| Formula | Symmetry | Case | Functional | Result |
|---|---|---|---|---|
| strontium iridium arsenide (SrIr2As2) | No. 139 | Si_As defect, 1 in 10 | PBEsol | density of states within about 0.4 eV of the Fermi energy 0.408 states/eV per atom |
| B2 C2 Mg1 | No. 58 | neutral V_Mg defect, 60-atom cell, from the pure elements | PBEsol | formation energy E_f 2.75 eV |